Calculated properties

Compound  Space group  System  Functional  Remark  Formation energy E$_{f}$ [eV]
SrCo2Zn3  P6/mmm  neutral Co vacancy, 36-atom cell, from the pure elements  vdW-DF2  doubtful: it includes the strain energy of another functional's geometry  -0.33
Cu2GeSe3  P31m  neutral Se vacancy (next to 2 Cu and 2 Ge), 36-atom cell, from the pure elements  r²SCAN-L  doubtful: it includes the strain energy of another functional's geometry  0.27
InGa$_{5}$AlAs$_{7}$  R3m  neutral arsenic vacancy defect (site 7 of 7), 42-atom supercell, referenced to the pure elements  SevenNet-0 (machine-learned potential)  -  2.79
La$_{2}$Rh$_{4}$InSn$_{3}$  P$\bar{4}$m2  neutral indium-on-tin antisite defect (5-fold site), 30-atom supercell, referenced to the pure elements  hybrid DFT (HSE06)  doubtful: it includes the strain energy of another functional's geometry  0.64
BiIn$_{2}$Sb$_{3}$Te$_{9}$  P1  neutral tellurium vacancy defect (site 7 of 9), 30-atom supercell, referenced to the pure elements  DFT (LDA)  doubtful: it includes the strain energy of another functional's geometry  1.30
La$_{2}$Zn$_{2}$Al$_{3}$  P2$_{1}$/m  neutral aluminum vacancy defect (9-fold site), 28-atom supercell, referenced to the pure elements  DFT-PBEsol  -  1.60
LaIrSiP  P4/nmm  neutral phosphorus vacancy defect, 32-atom supercell, referenced to the pure elements  DFT-PBEsol  -  1.69
Mg$_{14}$GaSn  P$\bar{6}$m2  neutral interstitial nitrogen atom, 32-atom supercell, referenced to the pure elements  hybrid DFT (HSE06)  doubtful: it includes the strain energy of another functional's geometry  -1.29
Hf$_{3}$PtAl$_{3}$Ge$_{2}$  P31m  neutral platinum-on-hafnium antisite defect, 27-atom supercell, referenced to the pure elements  DFT-PBEsol  -  0.77
BaIr2PdGa4  R-3m  neutral Ga vacancy (13-fold site), 32-atom cell, from the pure elements  DFT (r2SCAN)  -  1.97
BeCdSn$_{2}$As$_{4}$  I$\bar{4}$2m  neutral tin vacancy defect, 32-atom supercell, referenced to the pure elements  PET-OMat-S (machine-learned potential)  -  3.41
InGa$_{6}$As$_{6}$Sb  Cm  neutral indium-on-gallium antisite defect (site 1 of 6), 42-atom supercell, referenced to the pure elements  r²SCAN+rVV10  doubtful: it includes the strain energy of another functional's geometry  0.47
MgPd$_{5}$Ga$_{2}$  I4/mmm  neutral magnesium-on-gallium antisite defect, 32-atom supercell, referenced to the pure elements  DFT (r2SCAN)  -  -0.06
Ca$_{3}$Ag$_{7}$Zn$_{2}$  C2/m  neutral silver-on-calcium antisite defect (20-fold site), 36-atom supercell, referenced to the pure elements  DFT-PBEsol  -  1.43
Nb$_{10}$Ge$_{7}$  P$\bar{3}$1m  neutral interstitial hydrogen atom, 34-site supercell, μ_Nb at the Nb-rich limit  DFT (LDA)  doubtful: it includes the strain energy of another functional's geometry  -0.65
SrB$_{2}$PbO$_{6}$  R$\bar{3}$  neutral strontium vacancy defect, 40-atom supercell, referenced to the pure elements  DFT (r2SCAN)  -  11.57
TiCoPdGa  I-4m2  neutral Co-on-Pd antisite, 32-atom cell, from the pure elements  DFT (r2SCAN)  -  0.43
InGa$_{3}$Al$_{3}$Sb$_{7}$  P1  neutral aluminum vacancy defect (site 3 of 3), 28-atom supercell, referenced to the pure elements  hybrid DFT (HSE06)  doubtful: it includes the strain energy of another functional's geometry  3.17
ordered AlP$_{0.875}$As$_{0.125}$  Amm2  neutral aluminum vacancy defect (site 5 of 6), 32-atom supercell, referenced to the pure elements  DFT (LDA)  doubtful: it includes the strain energy of another functional's geometry  4.28
Al$_{5}$Sb$_{3}$Te$_{3}$  Pmm2  neutral antimony vacancy defect (site 2 of 2), 44-atom supercell, referenced to the pure elements  DFT (r2SCAN)  -  3.87
Pd$_{5}$Au$_{2}$Zn$_{2}$  C2/m  neutral zinc vacancy defect, 36-atom supercell, referenced to the pure elements  DFT (r2SCAN)  -  2.12
Ir2AuTe4  Fd-3m, cubic  neutral Te vacancy defect, 56-atom host supercell, chemical potentials taken from the elemental phases  DFT (r2SCAN)  -  2.81
Mg$_{2}$Pt$_{5}$Cu  I4/mmm  neutral magnesium vacancy defect, 32-atom supercell, referenced to the pure elements  DFT (r2SCAN)  -  3.25
NbWIrO$_{9}$  P3  neutral oxygen interstitial, 36-atom supercell, referenced to the pure elements  MS-B86bl  doubtful: it includes the strain energy of another functional's geometry  1.62
Al$_{7}$As$_{6}$Sb  R3m  neutral interstitial hydrogen atom, 42-atom supercell, referenced to the pure elements  MACE-MPA-0 (machine-learned potential)  -  1.06
Nb4MoCN4  P3m1, trigonal  neutral Mo vacancy defect, 40-atom host supercell, chemical potentials taken from the elemental phases  DFT-PBEsol  -  5.15
ordered Ge$_{0.125}$Si$_{0.875}$  R3m  neutral silicon-on-germanium antisite defect (site 1 of 2), 48-site supercell, μ_Ge at the Ge-rich limit  MACE-MPA-0 (machine-learned potential)  -  -0.04
CuCdAlS$_{3}$  Cm  neutral cadmium-on-aluminum antisite defect, 36-atom supercell, referenced to the pure elements  DFT (LDA)  doubtful: it includes the strain energy of another functional's geometry  1.86
CrTiCN  P-1  neutral Cr vacancy (next to 4 C and 2 N), 32-atom cell, from the pure elements  DFT-PBEsol  -  3.81
Ba$_{8}$La  I4/mmm  neutral barium vacancy defect (next to 11 Ba and 1 La), 27-site supercell, μ_La at the La-rich limit  hybrid DFT (HSE06)  doubtful: it includes the strain energy of another functional's geometry  1.13
Tl$_{6}$SI$_{4}$  P4/mnc  neutral thallium vacancy defect (site 2 of 2), 44-atom supercell, referenced to the pure elements  DFT-PBEsol  -  1.56
IrIn$_{5}$  Pmma  neutral indium vacancy defect (site 1 of 4), 24-site supercell, μ_In at the In-rich limit  MACE-MPA-0 (machine-learned potential)  -  0.76